Simulation summary

Mg3Cu2Sb3 (Imm2); DFT (r2SCAN); volume: 21.4 Å³ per atom
TlHf$_{2}$Te$_{4}$ (P$\bar{3}$m1); r2SCAN+rVV10; density: 8.36 g/cm³; energy above competing phases: 7 meV/atom; cohesive energy: 4.51 eV/atom; states at Fermi level: 0.42 per eV per atom
BaTeO$_{3}$ (001) surface (P2$_{1}$/m); band alignment in G0W0 (on r2SCAN's bands); ionisation energy by G0W0: 6.42 eV; electron affinity by G0W0 at the most stable face: 1.69 eV
PaC (Pmm2); r2SCAN+rVV10; largest atomic moment: 0.21 μB; magnetisation: 0.00 T; size of the spin polarisation at Fermi level: 0.0 %; lead of parallel spins over the best other order: -1 meV per magnetic atom